First-principles data

At the LDA level, Mn substituting for Pt in PtAuCuIn (space group I-4m2) (1 in 8) shows a mean density of states in a window of roughly ±0.4 eV centred on EF of 0.348 states/eV per atom, a spin polarisation in the vicinity of the Fermi level of -8.75 %, a total magnetic moment per cell of 3.192 Bohr magnetons and a largest local magnetic moment (spin contribution) of 3.430 Bohr magnetons.